optB88-vdW run on ZrMoP2 (Imm2), +1.5% uniaxial strain along [001] finished: volume = 16.8 Å³/atom
Stillinger-Weber (force field) run on Cd2HgS2Se (P3m1), +1.6% biaxial strain in the (0001) plane finished: volume = 26.4 Å³/atom